1. MnCoC2O6 in R-3, -2.25% biaxial strain in the (0001) plane: GGA-PBE out-of-plane strain normal to (0001) 2.381 %
2. Bi2MnFeO6 in R3, under biaxial strain of -1% in the (0001) plane: GGA-PBEsol out-of-plane strain normal to (0001) 1.296 %